Calculated properties

BaCu3Ni4(P2O7)4 in P2 by r2SCAN+U -> largest local moment 1.75 μ_B, magnetisation μ_0M 0.02 T, energy of the lowest non-ferromagnetic order relative to the ferromagnetic state -8 meV per magnetic atom
Hg3ZnF4 in P21/c by r2SCAN+rVV10 -> average volume per atom 16.1 Å^3/atom
Ba7BiCu4Ir4O24 in P-4, #81 by r2SCAN+U -> K_0 113 GPa
Mg11Ga18S36 in P1, #1 by DFT (r2SCAN) -> average volume per atom 23.4 Å^3/atom
RbW3Te3 in P63/m, #176 by r2SCAN+rVV10 -> K_0 35 GPa
4H-SiC, C-site B by r2SCAN+rVV10, against HSE06's band edges -> acceptor level position above E_v 0.86 eV, depth ΔE of the deepest defect level from the closer of E_c and E_v 0.86 eV, E_peak of the acceptor emission 2.07 eV, classical capture barrier height in the configuration coordinate diagram 4.81 eV
TaVN2 in P-6m2, (20-21) surface by DFT (r2SCAN) -> surface formation energy 2.93 J m⁻²
Ba4Sr5B6N12 in P-43m, #215 by DD-RSH-CAM with spin-orbit coupling -> calculated band gap 3.95 eV
KMn2(PO4)3 in P213, #198 by r2SCAN+U -> modulus of rigidity (G) 75 GPa, elastic modulus (E) 185 GPa
Os2Ga5Si in Pnnm, #58 by DFT (r2SCAN) -> net magnetization 0.00 μB/atom
BaZrN2 in P4/nmm, #129 by hybrid DFT (HSE06) -> net magnetization 0.00 μB/atom
ZrCuSiAs-type LaZnAsO by DFT (r2SCAN) -> average volume per atom 19.0 Å^3/atom
Ba3SrAg8Si4S16 in P222, #16 by r2SCAN+rVV10 -> net magnetization 0.00 μB/atom
LiLa2AgO4 in P4/mmm, #123, (2 1 1) slab by DFT (r2SCAN) -> surface formation energy 0.67 J m⁻²
Cu3AuH in Pm-3m, #221 by DFT (r2SCAN) -> modulus of rigidity (G) 46 GPa, elastic modulus (E) 125 GPa
Pd33Se4 in Amm2, #38 by r2SCAN+rVV10 -> formation enthalpy -0.06 eV/atom